Simulation summary

We ran r2SCAN on neutral antisite nitrogen on the carbon sublattice (N(C)) in Sc4CN (space group C2/m) (36 atoms/cell) and found that its average nearest-neighbor outward relaxation at the defect site is -0.020 angstrom and its largest host-atom relaxation distance is 0.021 angstrom.
We ran RS-DDH on Cd3S2Se (space group P63mc) and found that its calculated largest gap near E_F is 1.762 eV and its calculated energy of the lowest unoccupied state relative to the highest occupied state is 1.762 eV.
When LaCu3Ge2 (space group P63/mmc) is calculated with HSE06, the D(E) averaged from about 0.4 eV below to about 0.4 eV above E_F is 0.314 states/eV per atom.
When a zirconium-on-hafnium substitution (Zr(Hf)) in HfFe4Al (space group F-43m) (substitution level 1/4) is calculated with PBEsol, the energy of substitution is 0.05 eV.
We ran PBEsol on an aluminum-on-silicon substitution (Al(Si)) in LaRh6Si3Sb (space group P-6m2) (substitution level 1/9) and found that its D(E) averaged from about 0.4 eV below to about 0.4 eV above E_F is 0.409 states/eV per atom.
We ran PBEsol on B1 HfN and found that its D(E) averaged from about 0.4 eV below to about 0.4 eV above E_F is 0.288 states/eV per atom.
When Sc substituting for Sn in Cd2SnO4 (space group Pbam) (1 in 4) is calculated with r2SCAN, the total magnetic moment per cell is 1 Bohr magnetons and the largest local magnetic moment (spin contribution) is 0.138 Bohr magnetons.
When a slab cut parallel to the (11-20) plane of Mg4PtPdGe2 (approx. thickness 9 Å, Cd instead of the outermost Mg) is calculated with AM05, the WF is 4.24 eV.
We ran PBEsol on a slab cut parallel to the (111) plane of Y2Ni6B (approximately 9 Å thick, indexed in the ordered unit cell, with La on the outermost Y sites) and found that its nearest-neighbor distance averaged over all atoms is 2.154 angstrom, its thickness between the outermost atoms is 7.652 angstrom and its nearest-neighbour distance from a substitution site to the rest of the slab is 2.800 angstrom.
When MgPd2Ag6(001) (space group C2/m) (slab thickness = 12.0 Å) is calculated with SOGGA, the WF is 4.52 eV.
When a manganese-on-cobalt substitution (Mn(Co)) in Nb2Fe3Co (space group R-3m) (substitution level 1/4) is calculated with PBEsol, the D(E) averaged from about 0.4 eV below to about 0.4 eV above E_F is 1.337 states/eV per atom, the spin polarization P close to the Fermi level is -0.96 %, the total magnetic moment per cell is 9.214 Bohr magnetons and the largest local magnetic moment (spin contribution) is 0.981 Bohr magnetons.
When NdCo2As2 (space group I4/mmm) is calculated with PBEsol, the magnetic moment per atom is 0.96 Bohr magnetons per atom.